Simulation summary

When an In atom (with a share of the trapped electrons; neighbours O at 2.07, 2.19, 2.37, 2.37 and 2.46 Å; nearest metal Zn at 2.71 Å; 2.0 Å from the defect) at an O vacancy (charge 0; the missing O was bonded to 1 In and 3 Zn; nearest metals Zn at 1.7 Å, Zn at 1.9 Å, In at 2.0 Å, Zn at 2.5 Å and Ga at 3.5 Å) in amorphous InGaZnO4 is calculated with r²SCAN ΔSCF (remark: not checked against measurements; a learned potential made the glass; it may ionize in a larger cell), the In 3d XPS binding energy shift vs. the mean over In atoms in the defect-free film is -0.78 eV.
When V_O–2H complex near the interface of a-Al₂O₃ on a-InGaZn₄O₇ (z = 2.2 Å into amorphous InGaZn₄O₇, with z = 0 at interface 1) is calculated with TASK (remark: one site in one model; the glass itself may hold the carrier; the passivant doesn't stay bonded at the defect; includes a wider rearrangement of the stack; the same calculation in HSE06 missed its lab check), the +4/+2 trap level above the valence band edge of amorphous InGaZn₄O₇ is 0.55 eV.
When H2Se adsorbed on bare NiAl(110) (coverage 1.08 per nm², intact) is calculated with r²SCAN+rVV10 (remark: at best metastable, as a reacted form is lower in r2SCAN+rVV10), the E_def(surface) is 0.20 eV, the adsorbate strain energy (distortion/interaction analysis) is 0.01 eV, the interaction energy of the deformed adsorbate and surface is -0.71 eV, the change in nonlocal dispersion energy on adsorption is -0.20 eV, the zero-point energy change upon adsorption (ΔZPE) is 0.06 eV and the ω_max of the adsorbate (harmonic) is 2290 1/cm.
When rock salt AlN with Mg on 25% of the cation sites and Ta on 12.5% of the cation sites (stress-free, one quasi-random Al30Mg12Ta6N48 cell) is calculated with r²SCAN+rVV10, the average effective coordination number of Al is 5.7, the mean bond distance of Al to its bonded neighbours is 2.047 Å, the average effective coordination number of Ta is 5.7, the mean bond distance of Ta to its bonded neighbours is 2.066 Å, the average effective coordination number of Mg is 5.9 and the mean bond distance of Mg to its bonded neighbours is 2.140 Å.
When polar orthorhombic (Pca21) ZrO2 with Y on 12.5% of the cation sites and compensating vacancies on 3.12% of the O sites, with the dopants filling adjacent cation planes in turn, normal to the polar phase's a axis (stress-free, Zr28Y4O62 cell) is calculated with r²SCAN+rVV10 (remark: the polar phase is strongly distorted), the average QTAIM atomic charge of Y is 2.25 e, the average QTAIM atomic charge of Zr is 2.68 e and the average QTAIM atomic charge of O is -1.36 e.
We ran harmonic transition-state theory on r²SCAN+rVV10//rev-vdW-DF2 on the reaction Al(CH3CH(CH2)CH3)(acac)* → Al(CH3CH(CH2)CH3)* + acac* on Al-terminated θ-CuAl2(001) (acac: acetylacetonate) (remark: the same calculation in rev-vdW-DF2 missed its lab check on barriers; the surface itself rearranges; DFT didn't follow the whole path) and found that its log10 of the reverse rate coefficient in s⁻¹ per surface site at 300 °C, for unit coverages of the reacting species is 8.5.
When aniline adsorbed on O-precovered W(110) (θ = 0.5 ML, threefold hollows, 2×1 structure) (1.13 nm² slab cell, gas phase at 10 Pa) is calculated with transition-state theory on rev-vdW-DF2//r²SCAN+rVV10 (remark: not checked against measurements), the log10 θ_eq of the intact molecule at 250 °C, neglecting reactions is -3.5.
We ran HSE on interstitial H in 2H-MoSe2 in P63/mmc (remark: not checked against measurements) and found that its full width at half maximum of the emission band at room temperature for hole capture at charge 0 is 0.36 eV.
We ran RPBE//r²SCAN+rVV10 on the reaction InCl(g) → InCl* (adsorption of a growth species) on clean AlAs(110) (1.36 nm² cell) (remark: not checked against measurements) and found that its adsorption energy (negative if bound) is -0.94 eV.
When the etch step (*Si)2(*SiH)GeH + HCl(g) → (*Si)2GeHCl + *SiH2 (HCl breaking the Ge-Si dimer bond; Ge in place of the reacting Si atom) on Si(100) 2×1 with both atoms of every dimer bearing one H (periodic surface cell, 1.18 nm² in area) is calculated with ωB97M-V//r²SCAN+rVV10 (remark: not checked against measurements), the adsorption energy before reaction (negative if bound) is -0.15 eV and the reaction energy relative to the separated reactants is -0.64 eV.
We ran rev-vdW-DF2//r²SCAN+rVV10 on the reaction I(g) → I(surface) on initially bare Pt(111), after adsorbing 3.7 I per nm² (0.80 nm² cell) (remark: r2SCAN+rVV10 missed its lab check; r2SCAN+rVV10's magnetism here may be an artefact) and found that its coverage-averaged reaction energy, 0 → this coverage is -2.82 eV.
When wurtzite Al0.75Sc0.25N with Be on 12.5% of the cation sites and compensating vacancies on 4.17% of the N sites (stress-free, one quasi-random Al30Sc12Be6N46 cell) is calculated with GGA-PBEsol (remark: the same calculation in r2SCAN+rVV10 missed its lab check), the ε_xx^∞ (x ⊥ c) is 5.27 and the high-frequency relative permittivity ε_∞ along c is 5.55.
When the gas-phase reaction TeCl(NEtMe) → TeCl + NEtMe is calculated with PBE0-D3(BJ), the Te-N bond distance to the departing ligand in the reactant complex is 1.961 Å, the summed Wiberg-Mayer bond order to the departing ligand is 1.03, the relaxed force constant of the cleaved bond, before cleavage is 326 N/m, the Bader charge of the leaving ligand in the reactant is -0.36 e and the electronic bond dissociation energy without fragment relaxation is 238 kJ mol⁻¹.
When O_int in a W/o-Hf₀.₅Zr₀.₅O₂/W capacitor with (001)-oriented electrodes (at a depth of 2.9 Å into the electrode from interface 1, 7.5×10¹³ cm⁻²) is calculated with r²SCAN (remark: one site in one model), the nearest-neighbour distance of the O atom (O–W) is 1.98 Å and the Bader effective charge of the O atom (negative = electrons gained) is -1.33 e.
We ran r²SCAN on H interstitial in amorphous In-Ga-Zn-O (In:Ga:Zn = 10:1:1) (defect charge -1, hydroxyl bridging Ga and In via its O, with bonds of 1.89 and 2.18 Å respectively, H to next O 1.89 Å) (remark: a learned potential made the glass; this method's wavenumbers just missed their lab check) and found that its O-H stretching mode frequency (harmonic) is 3490 1/cm, its O–H bond distance is 0.976 Å and its Bader charge of the hydrogen atom is 0.58 e.
When the gas-phase ion-pair formation e⁻ + AlMe3(CO) → AlMe3⁻ + CO⁺ + e⁻ is calculated with PBE0-D3(BJ)//ωB97X-D3(BJ) (remark: not checked against measurements), the thermochemical threshold at 0 K is 14.32 eV.
We ran scalar-relativistic r²SCAN on a two-atom system of uncharged Cu and Hg in free space (spin treatment: unrestricted, state: lowest found) and found that its N_α − N_β at R = 0.8 Å is 1, its N_α − N_β at R = 0.9 Å is 1, its N_α − N_β at R = 1 Å is 3, its N_α − N_β at R = 1.1 Å is 1, its N_α − N_β at R = 1.2 Å is 1 and its N_α − N_β at R = 1.3 Å is 1.
We ran CCSD(T)//ωB97X-D3(BJ) on gaseous (CH2SiH3)2 (name: 1,4-disilabutane) and found that its vertical ionization energy is 10.20 eV and its adiabatic ionization energy is 9.20 eV.
When the gas-phase dissociative ionization e⁻ + BMeBr2 → BMeBr⁺ + Br + 2 e⁻ is calculated with ωB97M-V//ωB97X-D3(BJ) (remark: not checked against measurements), the thermochemical threshold at 0 K is 10.88 eV.
We ran ωB97M-V//ωB97X-D3(BJ) on the encounter complex in the gas-phase silyl-transfer reaction between GaF₃ and Si₂H₆ yielding Ga(SiH₃)F₂ and SiH₃F (S = 0) (remark: not checked against measurements) and found that its enthalpy relative to the separated reactants at 298 K is -38.5 kJ mol⁻¹.
We ran PBEsol on HSE06 geometries on a Si dangling bond (backed by three O) (charge +1; 4.0 Å into the amorphous SiO2 from the interface; nearest its centre are Si at 0.0 Å, O at 1.6 Å and O at 1.6 Å) in a stack of SiO₂/Si(110) interface (remark: atoms' shifts narrowly missed their lab check; one small model of the interface; atoms move off their sites) and found that its initial-state Si 2p binding energy shift due to the defect, for a single atom 3.0 Å from the defect centre is 0.65 eV, its defect-induced chemical shift of the silicon 2p binding energy (initial state, one atom, 3rd highest value among 3 environments at 3.1 Å from the defect centre) is 0.56 eV, its initial-state Si 2p BE shift due to the defect for the atom with the 2nd highest of 3 distinct values 3.1 Å from its center is 1.32 eV, its defect-induced ΔE_B(Si 2p) (initial state, one atom 3.1 Å from the defect center, highest of 3 distinct values there) is 1.48 eV, its defect-induced initial-state O 1s binding-energy shift for one atom 3.1 Å from the defect center (lower-valued of 2 site types at that distance) is 0.48 eV and its change in O 1s binding energy on introducing the defect (initial-state model, single atom, higher in value of 2 kinds of site 3.1 Å from the defect centre) is 0.90 eV.
When the second transition state in the aqueous cleavage of the Si-H bond of Si(SiH3)3-H (a cluster model of silicon) by NH3 (3 further explicit waters, etchant at 1 mol/L, direct path with no adduct; at this point: H transfer) is calculated with ωB97M-V/SMD//B3LYP-D4, the IAO partial charge of the central Si is 0.33 e and the IAO charge on the leaving H is -0.47 e.
We ran ωB97X-D3(BJ) on gaseous MnCp⁻ (sextet, anion of: (cyclopentadienyl)manganese) and found that its ZPVE is 2.259 eV.
We ran RPBE ΔSCF on r²SCAN+rVV10 geometries on a surface N atom (bonded to 3 Ti, and to Hf of the adsorbate; level with the adsorbate-free surface's top heavy atom) beside the adsorbed product of the step N-H* + Hf(NMe2)4 → N-Hf(NMe2)3* + HNMe2 on NH-terminated TiN(111) (1 ML of NH on the sites of the next N layer) (θ = 1.08 nm⁻²) (remark: its lab check passed, but had no case like this; an idealized termination; the product may have lower forms) and found that its N 1s binding energy (referenced to the Fermi level, calibrated to one measured line) is 395.88 eV and its ΔE_B(N 1s) relative to the substrate line is -1.34 eV.
When F on O's site in amorphous In-Ga-Zn oxide (In:Ga:Zn = 1:1:4) (at an O site originally bonded to Ga at 1.82 Å, Zn at 1.89 Å, Zn at 1.92 Å) is calculated with HSE06 (relaxed in HSE06) (remark: a learned potential made the glass; not checked against measurements; one site in one model), the energy of reaction of ½F₂ with the oxygen vacancy of charge 0 to give a filled site of charge +1 (Fermi level at the bottom of the conduction band, negative if energetically favourable) is -4.31 eV and the energy of reaction of ½F₂ with the oxygen vacancy of charge +2 to give a filled site of charge +1 (Fermi level at the bottom of the conduction band, negative if energetically favourable) is -5.01 eV.
When HfO₂:Sr (Pca2₁, 3.12% cation-site substitution, 1.56% of O sites vacant for charge balance) ((111) epitaxial film, biaxial strain of -1%, alloy modelled by one Hf₃₁SrO₆₃ SQS, spatially uniform switching via a tetragonal structure) is calculated with r²SCAN (remark: the same calculation in r2SCAN+rVV10 missed its lab check; the tetragonal structure is distorted; real films switch at far lower fields), the forward intrinsic coercive field (maximum-slope estimate from the switching path) is 19.9 MV/cm and the E_c,int from the path's maximum slope, backward direction is 11.9 MV/cm.
We ran ωB97X-D3(BJ) on gaseous ZrCp2Cl⁺ (singlet, cation of: chlorobis(cyclopentadienyl)zirconium) and found that its shortest Zr–C bond length (central atom to ligand) is 2.443 Å, its longest Zr–C distance from the central atom to a ligand is 2.475 Å, its r(Zr-Cl) is 2.345 Å, its Cl–Zr–Cp(centroid) is 113 ° and its Cnt–Zr–Cnt angle (Cnt = cyclopentadienyl centroid) is 134 °.
When Ir on In's site in bixbyite In2O3 in Ia-3 (in its lowest form at each charge) is calculated with HSE (remark: not checked against measurements), the relaxation volume (charge state +2, electron reservoir at the VBM) is -3.2 Å^3 and the charge-state +2 relaxation volume, Fermi level pinned to the conduction band edge is 8.6 Å^3.
When SiGe (F-43m) with B on 3.12% of the Ge sites (7.3×10²⁰ cm⁻³) (ordered alloy, periodic array of neutral dopants, at the undoped r2SCAN lattice, no spin-orbit coupling) is calculated with LAK on r²SCAN geometries (remark: not checked against measurements), the impurity scattering potential for holes (rms matrix element times cell volume) at q = 0.57 Å⁻¹ and 0.34 eV from the valence band edge is 42 eV Å³.
When the metathesis reaction HfF₄ + Si₂H₆ → HfHF₃ + SiH₃SiH₂F in the gas phase is calculated with ωB97X-D3(BJ), the d(Hf-F) for the reacting bond of reactant 1 is 1.90 Å, the Mayer bond order in reactant 1 of the Hf–F bond involved in the reaction is 0.98, the first reactant's Hirshfeld charge on hafnium is 1.07 e, the length of the reacting Si–H bond in the second reactant is 1.49 Å, the Si–H Mayer bond order in the second reactant (reacting bond) is 0.95 and the Hirshfeld charge of the reacting Si atom in the second reactant is 0.2 e.
We ran r²SCAN on a Zn atom (bonded to 4 O; 3.51 Å from the defect) at an O vacancy (charge +2; the missing O was bonded to 1 In, 1 Ga and 2 Zn; nearest metals Zn at 1.8 Å, In at 2.1 Å, Zn at 2.5 Å, Ga at 2.7 Å and Zn at 3.1 Å) in amorphous In-Ga-Zn-O (In:Ga:Zn = 2:1:3) (remark: such values missed their lab check; a learned potential made the glass; includes a lasting rearrangement of the glass) and found that its nuclear quadrupole coupling constant C_Q of ⁶⁷Zn is 31.0 MHz and its EFG asymmetry parameter η is 0.81.
We ran ωB97X-D3(BJ) on gas-phase H₂ activation by Pt(CH₃)₂(CO) through oxidative addition to yield PtH₂(CH₃)₂(CO) (remark: a species has a lower, rearranged form; a species is a high-lying triplet, not what would really form) and found that its cleaved H-H bond distance in the product is 2.08 Å, its H–H Mayer bond order in the product (cleaved bond) is 0.04, its Pt-H distance (shorter new bond in the product) is 1.57 Å, its Pt-H Mayer bond order (shorter new bond in the product) is 0.82, its Pt-H distance (longer new bond in the product) is 1.62 Å and its Pt-H Mayer bond order (longer new bond in the product) is 0.84.